## AlPd₂ScSr (space group I-4m2, #119), neutral strontium self-interstitial (Srᵢ), 25-atom cell, μ_i = μ_i(pure element)
GGA-PBEsol results
formation energy: 3.46 eV

## CrB-type yttrium monosilicide, (001) surface plane, 5.7 Å thick film
GGA-PBEsol results
E_surf: 1.45 J/m2